crystal & case & theory & remark & lower limit of log10 of the uptake rate on oxidized Cu over that on SiO2 at 150 °C & lower limit of log10 of the uptake rate on oxidized Cu over that on SiO2 at 250 °C & lower limit of log10 of the uptake rate on oxidized Cu over that on SiO2 at 350 °C & upper end of the estimated range of log10 of the oxidized Cu to SiO2 uptake rate ratio at 150 °C & upper end of the estimated range of log10 of the oxidized Cu to SiO2 uptake rate ratio at 250 °C & upper end of the estimated range of log10 of the oxidized Cu to SiO2 uptake rate ratio at 350 °C \\
\hline
natively oxidized Cu (modeled by Cu2O(100), 5.6 μ-OH/nm²) vs amorphous SiO2 (4.1 OH/nm²) & initial uptake of tricarbonyl(trimethylenemethane)ruthenium after the inhibitor ethanol (100 Pa; a layer with a one-molecule gap in each cell wherever it stays), 10 Pa precursor partial pressure & transition-state theory on rev-vdW-DF2//r2SCAN+rVV10 (no better than guessing on published processes) & this method missed its lab check on sticking probabilities; first steps on ideal surfaces, not a film's selectivity; one patch of a glass that a learned potential made; the limits are for a further step that takes 1 s or no time; the reference surface relaxed to a lower form; the slab has a lower form; this approach missed its lab check on selectivity; uptake on oxidised Cu may be too low & -22.3 & -18.2 & -15.2 & -16.1 & -10.7 & -6.8 \\